{"compound": "tetragonal ZrO2 (100)/cubic InP (110)", "method": "r2SCAN+rVV10", "work of separation [J/m²]": 0.698, "shortest distance across [Å]": 2.03, "interface dipole [eV]": -2.03}
{"compound": "rhombohedral NaYS2 (10-11)/orthorhombic MoO3 (100)", "method": "r2SCAN+rVV10", "work of separation [J/m²]": 0.336, "shortest distance across [Å]": 2.15, "interface dipole [eV]": -1.27}
{"compound": "rhombohedral RbHoSe2 (10-11) on top of cubic Si (100), fit 2", "method": "r2SCAN+rVV10 with HSE06 band edges", "remark": "4f levels left out", "valence offset (film less substrate) [eV]": -1.10, "conduction offset (film less substrate) [eV]": 0.345}
{"compound": "In0.4375Ga0.5625Sb/In0.875Al0.125Sb heterostructure, (001) orientation, at the in-plane lattice constant of In0.25Al0.75Sb", "method": "HSE06+SOC", "electron barrier from the first layer into the second [eV]": 0.166, "hole barrier from the first layer into the second [eV]": -0.0599, "theoretical first layer's gap [eV]": 0.256, "theoretical second layer's gap [eV]": 0.362}
{"compound": "orthorhombic CoB (110)/cubic MgO (100)", "method": "r2SCAN+rVV10", "shortest distance across [Å]": 2.00, "interface dipole [eV]": 1.55}
{"compound": "orthorhombic ZnSb (100) on top of tetragonal HfO2 (001)", "method": "r2SCAN+rVV10 with HSE06 band edges", "valence offset (film less substrate) [eV]": 4.11, "conduction offset (film less substrate) [eV]": -1.53}
{"compound": "Ta5Si3 on Si(111)", "method": "r2SCAN with HSE06 band edges", "electron barrier [eV]": 0.411, "hole barrier [eV]": 0.708}
{"compound": "tetragonal RuO2 (100)/tetragonal Hf2Si (001), fit 2", "method": "r2SCAN+rVV10", "work of separation [J/m²]": 6.19, "shortest distance across [Å]": 1.97, "contact potential [eV]": 1.45}
{"compound": "hexagonal Ta4AlC3 (0001)/cubic Pt (111)", "method": "r2SCAN+rVV10", "work of separation [J/m²]": 6.02, "shortest distance across [Å]": 2.51, "contact potential [eV]": -0.919}
{"compound": "orthorhombic BaNb2O6 (001)/rhombohedral Cs2O (10-14)", "method": "r2SCAN+rVV10", "work of separation [J/m²]": 1.78, "shortest distance across [Å]": 1.79, "interface dipole [eV]": 2.29}
{"compound": "tetragonal SrMoO4 (001)/tetragonal LaCuOS (102), fit 2", "method": "r2SCAN+rVV10", "work of separation [J/m²]": 0.723, "shortest distance across [Å]": 2.14, "interface dipole [eV]": 0.240}
{"compound": "La2SiO5 (100) with a Ru (0001) overlayer", "method": "r2SCAN+rVV10", "spacing [Å]": 2.13}